DFT results

[r²SCAN+rVV10] PbTe(100) (Fm3̄m)/ScAlN₂(010) (Pmc2₁) [wurtzite (10-10)] interface: ideal work of separation = 0.990 J m-2, shortest distance across the interface = 2.40 Å, potential step due to the interface dipole = 1.37 eV